Calculated properties

PET-MAD-S 1.6 (machine-learned potential) gives Pb2CGe (#160) a C44 of 21.85 GPa, a ν_H of 0.314, a longitudinal sound velocity v_l (polycrystalline) of 3.205 km/s, a transverse sound velocity v_t of the polycrystalline aggregate of 1.668 km/s and a Θ_D (elastic) of 189.4 K.

SevenNet-l3i5 (machine-learned potential) gives IrNiO4 (#109) a C44 of 62.41 GPa, a ν_H of 0.360, a longitudinal sound velocity v_l (polycrystalline) of 4.710 km/s, a transverse sound velocity v_t of the polycrystalline aggregate of 2.202 km/s and a Θ_D (elastic) of 333.7 K.

DFT-PBEsol gives Rb2MgFeH6 (#164) a C44 of 6.42 GPa, a ν_H of 0.242, a longitudinal sound velocity v_l (polycrystalline) of 3.692 km/s, a transverse sound velocity v_t of the polycrystalline aggregate of 2.153 km/s and a Θ_D (elastic) of 290.3 K.

PET-OMat-S (machine-learned potential) gives Mg4Au3In (R-3m) a C44 of 17.81 GPa and a ν_H of 0.358.

MACE-MPA-0 (machine-learned potential) predicts that Pd2Ni (I4/mmm) has a C44 of 98.88 GPa, a ν_H of 0.329, a longitudinal sound velocity v_l (polycrystalline) of 4.878 km/s, a transverse sound velocity v_t of the polycrystalline aggregate of 2.464 km/s and a Θ_D (elastic) of 341.2 K.

EAM (force field) gives ZrAg5 (#123) a C44 of 51.69 GPa, a ν_H of 0.381, a longitudinal sound velocity v_l (polycrystalline) of 3.728 km/s, a transverse sound velocity v_t of the polycrystalline aggregate of 1.636 km/s and a Θ_D (elastic) of 209.1 K.

SevenNet-0 (machine-learned potential) gives Mg4Zn3NiO8 (#156) a C44 of 39.03 GPa, a maximum zone-centre phonon frequency ω_max of the modelled cell of 521.5 cm^-1, a ν_H of 0.351, a longitudinal sound velocity v_l (polycrystalline) of 6.413 km/s, a transverse sound velocity v_t of the polycrystalline aggregate of 3.071 km/s and a Θ_D (elastic) of 446.2 K.

DFT-HSE06 gives Sc8C4N (#166) a C44 of 47.89 GPa and a ν_H of 0.244.

PET-OMAD-S (machine-learned potential) gives ordered Sn0.6Ge0.4 (#160) a C44 of 18.43 GPa, a ν_H of 0.297, an estimated Vickers hardness (empirical correlation) of 3.243 GPa, a longitudinal sound velocity v_l (polycrystalline) of 3.649 km/s, a transverse sound velocity v_t of the polycrystalline aggregate of 1.959 km/s and a Θ_D (elastic) of 210.2 K.

DFT (LDA) predicts that GeGaSbSe (#156) (remark: doubtful: it relaxed to a cell whose proportions differ from the given one's by over 8%) has a C44 of 19.32 GPa and a ν_H of 0.244.

MACE-MPA-0 (machine-learned potential) predicts that Nb5Mo4Cu (#123) has a C44 of 38.66 GPa, a ν_H of 0.365, a longitudinal sound velocity v_l (polycrystalline) of 5.820 km/s, a transverse sound velocity v_t of the polycrystalline aggregate of 2.680 km/s and a Θ_D (elastic) of 352.4 K.

rigid-ion Morse (force field) gives SrCa2O3 (P-3m1) a C44 of 76.56 GPa, a ν_H of 0.269, a longitudinal sound velocity v_l (polycrystalline) of 6.604 km/s, a transverse sound velocity v_t of the polycrystalline aggregate of 3.714 km/s and a Θ_D (elastic) of 502.9 K.